DFT results

DFT-PBEsol run on anatase TiO2, (101) film at -1% biaxial strain, space group C2/m (remark: not checked against measurements) finished: strain energy E_strain relative to the zero-stress cell = 6.1 meV per formula unit, average in-plane stress σ_avg (> 0 for tension) = -2.8 GPa